Simulation summary

gas-phase protolysis MoHCp2F + HF → MoCp2F2 + H2; ωB97X-D3(BJ); Mo-H distance (reacting bond in the first reactant) 1.66 Å; Mo-H Mayer bond order (reacting bond in the first reactant) 0.82; Hirshfeld charge on the Mo in the first reactant 0.48 e; H-F distance (reacting bond in the second reactant) 0.93 Å; H-F Mayer bond order (reacting bond in the second reactant) 0.97
gas-phase protolysis MoH2(EtCp)2 + HCOOH → MoH(EtCp)2(HCOO) + H2; ωB97X-D3(BJ); Mo-H distance (reacting bond in the first reactant) 1.67 Å; Mo-H Mayer bond order (reacting bond in the first reactant) 0.84; Hirshfeld charge on the Mo in the first reactant 0.35 e; H-O distance (reacting bond in the second reactant) 0.97 Å; H-O Mayer bond order (reacting bond in the second reactant) 0.95